AlCo₂Ti(100) slab (Imm2), slab thickness = 6.2 Å by PET-OMat-S (machine-learned potential) => surface energy σ 2.31 J m⁻²